Ru₂Al₃ in I4/mmm, phosphorus trapped by the ruthenium vacancy, P coordination: 4 Ru + 5 Al, one Al atom shifted from Al site to Ru site by r²SCAN → P Bader charge -0.76 e, Bader atomic volume of phosphorus 15.6 Å^3